AgIrS2 (R-3m, rhombohedral) by HSE06 hybrid DFT => calculated smallest valence-to-conduction band separation at the same k-point 2.15 eV, calculated SOC-corrected band gap 1.86 eV
Sc3MoN4 (I-43m, cubic) by HSEsol => calculated smallest valence-to-conduction band separation at the same k-point 1.57 eV, ρ_calc 5.64 g/cm³
Cu2Al2Te3S (C2, monoclinic) by HSE06 hybrid DFT => calculated smallest valence-to-conduction band separation at the same k-point 2.05 eV
BaSn2P2 (R-3m, rhombohedral) by HSE06 hybrid DFT => calculated smallest valence-to-conduction band separation at the same k-point 0.22 eV, calculated SOC-corrected band gap 0.18 eV